At the rev-vdW-DF2//r2SCAN+rVV10 level, the reaction [C2H5O]* + Ru(tmm)(CO)3 → [C2H5O]Ru(tmm)(CO)2* + CO (Ru(tmm)(CO)3 = tricarbonyl(trimethylenemethane)ruthenium) at a full inhibitor layer of ethanol (bound by EtOH → C2H5O* + ½ H2; 5.7 per nm²) on clean Ru(0001) (slab cell with a surface area of 1.57 nm²) (remark: not checked against measurements; from a constrained structure, not a true saddle) shows a transition-state energy referenced to the reactants at infinite separation of 3.59 eV and an activation barrier relative to the adsorbed state of 3.96 eV.
At the rev-vdW-DF2//r2SCAN+rVV10 level, the reaction O-H* + MoO2Br2 → O-MoO2Br* + HBr at a full inhibitor layer of (dimethylamino)trimethylsilane (bound by SiMe3(NMe2) + H* → SiC3H9* + C2H7N; 2.7 per nm²), less one molecule per cell, on amorphous Al₂O₃ with 7.2 OH per 100 Å² of surface (slab cell with a surface area of 1.11 nm²) (remark: not checked against measurements; one patch of a glass that a learned potential made; the slab has a lower form) shows a transition-state energy referenced to the reactants at infinite separation of -0.59 eV, an activation barrier relative to the adsorbed state of 0.63 eV, a ΔE‡ shift of the TS level by the inhibitor (inhibited − uninhibited, best site on each) of 0.17 eV, a reaction energy with the products still adsorbed, referenced to the separated reactants of -0.79 eV and an overall reaction energy, separated reactants to separated products of -0.44 eV.
At the optB88-vdW//r2SCAN+rVV10 level, the reaction C3H7Cl2Si* + H2 → C3H8Cl2Si + H* at a full inhibitor layer of trichloro(propyl)silane (bound by Si(nPr)Cl3 → SiC3H7Cl2* + Cl*; 2.0 per nm²) on bare Cu(111) (1.48 nm² cell) (remark: r2SCAN+rVV10 missed its lab check on layers' densities and losses) shows a transition-state energy referenced to the reactants at infinite separation of 0.77 eV, a largest step barrier relative to a minimum on the path of 0.43 eV, a reaction energy with the products still adsorbed, referenced to the separated reactants of 0.02 eV, an overall reaction energy, separated reactants to separated products of 1.02 eV and a reaction energy for desorption of the gaseous product of 1.00 eV.
At the r2SCAN+rVV10 level, the reaction HfCl4 → HfCl3* + Cl* at a full inhibitor layer of butanethiol (bound by BuSH + OH* → C4H9S* + H2O; 5.2 per nm²) on amorphous InGaZnO₄ with 6.9 OH per 100 Å² of surface (slab cell with a surface area of 1.16 nm²) (remark: not checked against measurements; a surface atom is drawn up, over an unknown barrier; one patch of a glass that a learned potential made; the slab has a lower form; the top may be a constrained point on the way into the layer) shows a transition-state energy referenced to the reactants at infinite separation of 0.57 eV and a ΔE‡ shift of the TS level by the inhibitor (inhibited − uninhibited, best site on each) of 2.42 eV.